DFT results

Formula & System & Theory & Remark & Initial-state ΔBE(O 1s) vs. the O mean in the defect-free film [eV] & Initial-state O 1s core-level shift (CLS) from the same atom's binding energy in the pristine structure [eV] \\
\hline
amorphous InGaZnO4 of low density (5.24 g/cm³) & O atom (bonded to 3 In and 1 Zn; 2.79 Å from the defect) at interstitial H (charge -1; as a hydroxyl; nearest metals Ga at 2.5 Å, In at 2.6 Å, In at 2.8 Å, In at 2.8 Å and In at 3.1 Å) & DFT-r2SCAN & not checked against measurements; a learned potential made the glass; metals trap two of the electrons, and in HSE06 such forms are almost never as stable as charge +1; without the cell's charged background, about 0.2 eV higher per unit of positive charge; with the core hole its sign may differ & -0.03 & -0.17 \\
amorphous indium-gallium oxide (1:5 In:Ga) & O atom (bonded to 3 Ga; 2.48 Å from the defect) at interstitial H (charge -1; as H on metal; nearest metals Ga at 1.6 Å, Ga at 2.0 Å, Ga at 2.4 Å, In at 3.1 Å and Ga at 3.2 Å) & DFT-r2SCAN & not checked against measurements; a learned potential made the glass; usually not the lowest form at this charge; without the cell's charged background, about 0.2 eV higher per unit of positive charge; with the core hole its sign may differ & -0.38 & -0.27 \\